DFT results

Fe₄TiSi₃ in P4/mmm
functional: PBEsol
density of states within about 0.4 eV of the Fermi level: 0.396 states/eV per atom

YAu, (100) film, about 11 Å thick, with Pd for the outermost Au
functional: LDA
density of states within about 0.2 eV of the Fermi level: 0.669 states/eV per atom

MgCu₂SiSe₃Te in Cm, (010) face, 16.3 Å thick film
functional: r²SCAN+SOC
surface energy: 0.54 J/m²

Mg₂Ir₅CuB₂ in P4/mbm
functional: HSE06
remark: doubtful
density of states within about 0.4 eV of the Fermi level: 0.270 states/eV per atom

Zn4S2SeTe in Pmm2, neutral Se vacancy, 32-atom cell, from the pure elements
functional: mBEEF
remark: doubtful: it includes the strain energy of another functional's geometry
formation energy: 3.38 eV

Ta2CN in Cmc21, (110) surface, 12.4 Å film
functional: HSE03
remark: doubtful: it includes the strain energy of another functional's geometry
surface energy: 2.90 J/m²

SeS in P212121, P substituting for S (site 2 of 2), 1 in 16
functional: HSE06+D3(BJ)
computed gap between filled and empty levels: 0.920 eV
net spin moment of the cell: 1 μB
largest spin moment on one atom: 0.283 μB

strontium molybdate (SrMoO₄) in C2/c, substitutional Au impurity at the Mo site, 1 of 4 replaced
functional: LDA
net spin moment of the cell: 3 μB
largest spin moment on one atom: 0.507 μB